## clean (0001) facet of Ru, full inhibitor layer of (3-aminopropyl)triethoxysilane (bound by APTES → SiC9H22NO3* + ½ H2), 1.57 nm² cell, 1.3 molecules per nm²
r2SCAN+rVV10 results
remark: this method missed its lab check on layers' densities and losses
average reaction energy per molecule: -2.60 eV
re-adsorption reaction energy of the least strongly bound molecule: -2.25 eV

## bare TiN(100) surface, full inhibitor layer of trichloro(propyl)silane (bound by Si(nPr)Cl3 → SiC3H7Cl2* + Cl*), 1.78 nm² cell, 1.7 molecules per nm²
rev-vdW-DF2//r2SCAN+rVV10 results
remark: r2SCAN+rVV10 missed its lab check on layers' densities and losses; its electronic state is in doubt
average reaction energy per molecule: -2.08 eV
re-adsorption reaction energy of the least strongly bound molecule: -1.97 eV

## amorphous Si₃N₄ film surface with NH₂ and NH site densities of 4.3 and 4.3 nm⁻², respectively, full inhibitor layer of CF3COOH (bound by CF3COOH + NH2* → C2O2F3* + NH3), 1.16 nm² cell, 3.4 molecules per nm²
r2SCAN+rVV10 results
remark: this method missed its lab check on layers' densities and losses; one patch of a glass that a learned potential made; the slab has a lower form
average reaction energy per molecule: -0.66 eV
re-adsorption reaction energy of the least strongly bound molecule: -0.42 eV

## clean (110) facet of W, full inhibitor layer of 1-octanethiol (bound by OctSH → C8H17S* + ½ H2), 1.48 nm² cell, 6.1 molecules per nm²
RPBE//r2SCAN+rVV10 results
remark: r2SCAN+rVV10 missed its lab check on layers' densities and losses
average reaction energy per molecule: -0.70 eV
re-adsorption reaction energy of the least strongly bound molecule: 0.77 eV

## hydroxylated wurtzite ZnO(0001) (5.6 bridging OH/nm²), full inhibitor layer of butanethiol (bound by BuSH + OH* → C4H9S* + H2O), 1.44 nm² cell, 5.5 molecules per nm²
r2SCAN+rVV10 results
remark: this method missed its lab check on layers' densities and losses
average reaction energy per molecule: -0.83 eV
re-adsorption reaction energy of the least strongly bound molecule: -0.83 eV

## non-crystalline HfO₂ with 6.7 surface OH groups per square nanometer, full inhibitor layer of chlorotrimethylsilane (bound by SiMe3Cl + H* → SiC3H9* + HCl), 1.19 nm² cell, 2.5 molecules per nm²
HSE06-D3(BJ)//r2SCAN+rVV10 results
remark: r2SCAN+rVV10 missed its lab check on layers' densities and losses; one patch of a glass that a learned potential made
average reaction energy per molecule: -0.34 eV
re-adsorption reaction energy of the least strongly bound molecule: -0.20 eV

## amorphous SiO2 with 4.1 F per nm², full inhibitor layer of aniline (bound by aniline + F* → C6H6N* + HF), 1.45 nm² cell, 3.4 molecules per nm²
optB88-vdW//r2SCAN+rVV10 results
remark: r2SCAN+rVV10 missed its lab check on layers' densities and losses; one patch of a glass that a learned potential made; the full layer is unfavourable at 200 °C and 100 Pa; the slab has a lower form; this layer may not form
average reaction energy per molecule: 0.33 eV
re-adsorption reaction energy of the least strongly bound molecule: 0.32 eV

## non-crystalline Al₂O₃ with 7.2 surface OH groups per square nanometer, full inhibitor layer of octylphosphonic acid (bound by OctPO3H2 → OctPO3H2*), 1.11 nm² cell, 4.5 molecules per nm²
HSE06-D3(BJ)//r2SCAN+rVV10 results
remark: r2SCAN+rVV10 missed its lab check on layers' densities and losses; one patch of a glass that a learned potential made; some protons have moved; the slab has a lower form
average reaction energy per molecule: -2.32 eV
re-adsorption reaction energy of the least strongly bound molecule: -1.93 eV

## amorphous Si₂N₂O (1.7 NH₂/nm², 3.4 OH/nm², 3.4 NH/nm²), full inhibitor layer of (dimethylamino)trimethylsilane (bound by SiMe3(NMe2) + H* → SiC3H9* + C2H7N), 1.18 nm² cell, 2.5 molecules per nm²
optB88-vdW//r2SCAN+rVV10 results
remark: r2SCAN+rVV10 missed its lab check on layers' densities and losses; one patch of a glass that a learned potential made; the slab has a lower form
average reaction energy per molecule: -0.83 eV
re-adsorption reaction energy of the least strongly bound molecule: -0.61 eV

## bare Cu(111), full inhibitor layer of pivalic acid (bound by tBuCOOH → C5H9O2* + ½ H2), 1.48 nm² cell, 3.4 molecules per nm²
RPBE//r2SCAN+rVV10 results
remark: r2SCAN+rVV10 missed its lab check on layers' densities and losses
average reaction energy per molecule: 0.67 eV
re-adsorption reaction energy of the least strongly bound molecule: 1.40 eV

## clean (110) facet of Mo, full inhibitor layer of 1,3-dimethylimidazol-2-ylidene (bound by IMe → C5H7N2* + ½ H2), 1.54 nm² cell, 2.6 molecules per nm²
RPBE//r2SCAN+rVV10 results
remark: r2SCAN+rVV10 missed its lab check on layers' densities and losses
average reaction energy per molecule: -0.61 eV
re-adsorption reaction energy of the least strongly bound molecule: 0.05 eV

## Cu₂O(100) with 5.6 bridging OH/nm² (model of native copper oxide), full inhibitor layer of bis(dimethylamino)dimethylsilane (bound by SiMe2(NMe2)2 + H* → SiC4H12N* + C2H7N), 1.43 nm² cell, 1.4 molecules per nm²
r2SCAN+rVV10 results
remark: this method missed its lab check on layers' densities and losses
average reaction energy per molecule: -1.29 eV
re-adsorption reaction energy of the least strongly bound molecule: -1.34 eV

## non-crystalline Ta₂O₅ with 4.7 surface OH groups per square nanometer, full inhibitor layer of aniline (bound by aniline + OH* → C6H6N* + H2O), 1.27 nm² cell, 3.9 molecules per nm²
HSE06-D3(BJ)//r2SCAN+rVV10 results
remark: r2SCAN+rVV10 missed its lab check on layers' densities and losses; one patch of a glass that a learned potential made; the full layer is unfavourable at 200 °C and 100 Pa; the slab has a lower form
average reaction energy per molecule: -0.04 eV
re-adsorption reaction energy of the least strongly bound molecule: 0.19 eV

## (2×1)-reconstructed Si(100) with each dimer capped by one OH and one H (OH groups all on the same side of the row), full inhibitor layer of aniline (bound by aniline → C6H6N* + H*, opening a bond of the surface), 1.18 nm² cell, 2.5 molecules per nm²
optB88-vdW//r2SCAN+rVV10 results
remark: r2SCAN+rVV10 missed its lab check on layers' densities and losses; this layer may not form
average reaction energy per molecule: -0.95 eV
re-adsorption reaction energy of the least strongly bound molecule: -0.79 eV

## amorphous InGaZnO4 with 6.9 OH per nm², full inhibitor layer of (dimethylamino)trimethylsilane (bound by SiMe3(NMe2) + H* → SiC3H9* + C2H7N), 1.16 nm² cell, 3.4 molecules per nm²
r2SCAN+rVV10 results
remark: this method missed its lab check on layers' densities and losses; one patch of a glass that a learned potential made; the slab has a lower form
average reaction energy per molecule: -0.92 eV
re-adsorption reaction energy of the least strongly bound molecule: -0.63 eV